Computed values

Q: What does r²SCAN ΔSCF give for an O vacancy complexed with Ta replacing Zr (V_{O}–Ta_{Zr}) in monoclinic zirconium dioxide (P2_1/c) (charge -3, on the O site with 3 Zr at 2.05 to 2.16 Å, atom: Ta with 4 O at 2.03 to 2.17 Å and 2 Zr at 2.77 to 2.83 Å, part of the defect) (remark: such values missed their lab check, which had only other elements; the frozen core may make Ta's shifts 10 to 20% too large)?
A: The initial-state term of ΔEB(Ta 4f) (reference: Ta on the Zr site, defect charge +1) is -4.11 eV.